A neutral Ge atom on Si's site in clean Si(001)-2×1, calculated in a cell of four dimers (1.18 nm² surface cell) was studied in r²SCAN+rVV10 (remark: this method missed its lab check), where its segregation energy from the ninth atomic layer to the sixth atomic layer (negative if favourable) equals 0.00 eV.